First-principles data

compound & symmetry & system & theory & remark & result & measured \\
\hline
Rh2Cu7 & P-31m, trigonal & - & SevenNet-l3i5 (machine-learned potential) & - & Voigt–Reuss–Hill shear modulus 46.96 GPa; VRH Young's modulus 128.0 GPa; c11 239.7 GPa; c12 119.5 GPa; c13 105.4 GPa; c33 256.1 GPa & - \\
Ga3Al3P4Sb2 & P3m1, trigonal & using the Ga3Al3P4As2 cell parameters & DFT-r2SCAN & - & Voigt–Reuss–Hill shear modulus 45.46 GPa; VRH Young's modulus 119.0 GPa; c11 172.1 GPa; c12 70.68 GPa; c13 64.00 GPa & - \\
Pb7Se6Te & C2/m, monoclinic & - & PET-OMat-S (machine-learned potential) & - & Voigt–Reuss–Hill shear modulus 22.00 GPa; VRH Young's modulus 56.35 GPa; Poisson's ratio (Voigt–Reuss–Hill average) 0.281; polycrystalline longitudinal elastic wave velocity vl 3.020 km s⁻¹; polycrystalline transverse sound velocity 1.667 km s⁻¹; Debye characteristic temperature from elastic data 176.6 K & - \\
Mg2SbAs3 & Cmc21, orthorhombic & - & PET-OMat-S+D3(BJ) (machine-learned potential) & - & Voigt–Reuss–Hill shear modulus 16.96 GPa; VRH Young's modulus 45.53 GPa; Poisson's ratio (Voigt–Reuss–Hill average) 0.342; polycrystalline longitudinal elastic wave velocity vl 4.194 km s⁻¹; polycrystalline transverse sound velocity 2.056 km s⁻¹; Debye characteristic temperature from elastic data 228.4 K & - \\
TlNiGaF6 & P312 & - & CHGNet 0.3.0 (machine-learned potential) & - & Voigt–Reuss–Hill shear modulus 9.77 GPa; VRH Young's modulus 26.73 GPa; c11 64.79 GPa; c12 38.36 GPa; c13 22.81 GPa; c33 33.63 GPa & - \\
Nb6MoRu & I4/mmm & - & PET-OMAD-S (machine-learned potential) & - & Voigt–Reuss–Hill shear modulus 54.57 GPa; VRH Young's modulus 148.7 GPa; c11 251.5 GPa; c12 167.8 GPa; c13 124.3 GPa; c33 281.0 GPa & - \\
Sc2RuAlO6 & R-3, rhombohedral & - & MACE-MPA-0 (machine-learned potential) & - & Voigt–Reuss–Hill shear modulus 65.65 GPa; VRH Young's modulus 173.3 GPa; c11 288.0 GPa; c12 157.1 GPa; c13 98.43 GPa; c33 203.1 GPa & - \\
Mg3Hg2Se5 & I-4m2 & - & PET-MAD-S 1.6 (machine-learned potential) & - & Voigt–Reuss–Hill shear modulus 16.08 GPa; VRH Young's modulus 43.30 GPa; c11 72.21 GPa; c12 27.82 GPa; c13 41.32 GPa; c33 57.66 GPa & - \\
Cs4KCuO2S & P4/mmm, tetragonal & - & DFT-PBEsol & - & Voigt–Reuss–Hill shear modulus 8.17 GPa; VRH Young's modulus 21.93 GPa; c11 40.18 GPa; c12 10.57 GPa; c13 13.73 GPa & - \\
V2RhPd & P4/mmm, tetragonal & - & PET-OMat-S (machine-learned potential) & - & Voigt–Reuss–Hill shear modulus 93.60 GPa; VRH Young's modulus 242.4 GPa; c11 381.0 GPa; c12 68.70 GPa; c13 141.6 GPa; c33 307.9 GPa & - \\
Be2ZnSSe2 & Cmc21, orthorhombic & - & PET-MAD-S 1.6 (machine-learned potential) & - & Voigt–Reuss–Hill shear modulus 47.85 GPa; VRH Young's modulus 119.3 GPa; Poisson's ratio (Voigt–Reuss–Hill average) 0.247; polycrystalline longitudinal elastic wave velocity vl 5.802 km s⁻¹; polycrystalline transverse sound velocity 3.363 km s⁻¹; Debye characteristic temperature from elastic data 424.9 K & - \\
RuCo5Cu2 & P-6m2, hexagonal & - & MACE-MPA-0 (machine-learned potential) & - & Voigt–Reuss–Hill shear modulus 79.69 GPa; VRH Young's modulus 210.2 GPa; c11 318.1 GPa; c12 163.5 GPa; c13 109.0 GPa; c33 345.0 GPa & - \\
Nb3ZnIn2 & P4/mmm, tetragonal & using the Zr3ZnIn2 cell parameters & SG4 & - & Voigt–Reuss–Hill shear modulus 42.96 GPa; VRH Young's modulus 109.3 GPa; c11 151.4 GPa; c12 30.11 GPa; c13 55.17 GPa; c33 137.0 GPa & - \\
Ta3W3Mo2 & Immm, orthorhombic & - & PET-OMat-S (machine-learned potential) & - & Voigt–Reuss–Hill shear modulus 87.51 GPa; VRH Young's modulus 234.4 GPa; Poisson's ratio (Voigt–Reuss–Hill average) 0.340; polycrystalline longitudinal elastic wave velocity vl 4.754 km s⁻¹; polycrystalline transverse sound velocity 2.344 km s⁻¹; Debye characteristic temperature from elastic data 306.1 K & - \\
Mo & P6/mmm & - & EAM (force field) & doubtful: it relaxed to a cell whose proportions differ from the given one's by over 8% & Voigt–Reuss–Hill shear modulus 67.91 GPa; VRH Young's modulus 175.8 GPa; c11 318.0 GPa; c12 124.6 GPa; c13 67.39 GPa; c33 189.9 GPa & Mo (bcc, Im-3m): shear modulus = 126 GPa, Young's modulus = 324 GPa \\
CHN5O3 & Cc & - & r²SCAN+D3(BJ) & - & Voigt–Reuss–Hill shear modulus 9.02 GPa; VRH Young's modulus 22.05 GPa; Poisson's ratio (Voigt–Reuss–Hill average) 0.222 & - \\
Co3Cu2In & C2/m, monoclinic & - & SevenNet-0 (machine-learned potential) & - & Voigt–Reuss–Hill shear modulus 44.20 GPa; VRH Young's modulus 120.6 GPa; Poisson's ratio (Voigt–Reuss–Hill average) 0.364; polycrystalline longitudinal elastic wave velocity vl 4.774 km s⁻¹; polycrystalline transverse sound velocity 2.206 km s⁻¹; Debye characteristic temperature from elastic data 316.6 K & - \\
InGa3P3Sb & P3m1, trigonal & - & BEEF-vdW & - & Voigt–Reuss–Hill shear modulus 34.43 GPa; VRH Young's modulus 86.29 GPa; c11 105.8 GPa; c12 40.45 GPa; c13 25.06 GPa; c33 131.8 GPa & - \\
In7P2AsSb4 & R3m, rhombohedral & - & PET-OMAD-S (machine-learned potential) & - & Voigt–Reuss–Hill shear modulus 20.79 GPa; VRH Young's modulus 54.28 GPa; c11 78.64 GPa; c12 31.65 GPa; c13 27.89 GPa; c33 86.76 GPa & - \\
Mg2CoO3 & Immm, orthorhombic & - & SevenNet-0 (machine-learned potential) & not the ground state & Voigt–Reuss–Hill shear modulus 55.35 GPa; VRH Young's modulus 147.8 GPa; highest Γ-point phonon frequency of the simulation cell 531.9 1/cm; Poisson's ratio (Voigt–Reuss–Hill average) 0.335; polycrystalline longitudinal elastic wave velocity vl 7.074 km s⁻¹; polycrystalline transverse sound velocity 3.522 km s⁻¹ & - \\
CaZnAs & C2/m, monoclinic & - & SevenNet-l3i5+D3(BJ) (machine-learned potential) & - & Voigt–Reuss–Hill shear modulus 20.59 GPa; VRH Young's modulus 54.66 GPa; Poisson's ratio (Voigt–Reuss–Hill average) 0.327; polycrystalline longitudinal elastic wave velocity vl 4.226 km s⁻¹; polycrystalline transverse sound velocity 2.143 km s⁻¹; Debye characteristic temperature from elastic data 254.2 K & - \\
NiMn2NbO6 & P1, triclinic & - & DFT-HSE06 & - & Voigt–Reuss–Hill shear modulus 65.93 GPa; VRH Young's modulus 174.9 GPa; maximum spin magnetic moment on a single atom 4.332 μ_B; Poisson's ratio (Voigt–Reuss–Hill average) 0.326; polycrystalline longitudinal elastic wave velocity vl 6.846 km s⁻¹; polycrystalline transverse sound velocity 3.475 km s⁻¹ & - \\
InAlS2 & Cm, monoclinic & using the InAlSe2 cell parameters & DFT-PBEsol & - & Voigt–Reuss–Hill shear modulus 6.35 GPa; VRH Young's modulus 14.88 GPa; Poisson's ratio (Voigt–Reuss–Hill average) 0.172; polycrystalline longitudinal elastic wave velocity vl 2.198 km s⁻¹; polycrystalline transverse sound velocity 1.383 km s⁻¹ & - \\
TiZnGa & P63/mmc & - & MACE-MPA-0 (machine-learned potential) & - & Voigt–Reuss–Hill shear modulus 84.74 GPa; VRH Young's modulus 203.7 GPa; c11 243.3 GPa; c12 57.91 GPa; c13 64.53 GPa; c33 174.3 GPa & - \\